First-principles data

At the r²SCAN+rVV10 level, RbPdGa4Ge2 (P4/mmm) shows an E$_{f}$ of -0.23 eV/atom. At the r²SCAN+rVV10 level, Pr$_{32}$RuBi$_{15}$Sb$_{15}$Te (Pm$\bar{3}$m) (remark: 4f moments left out) shows a total magnetic moment per atom of 0.00 μB per atom.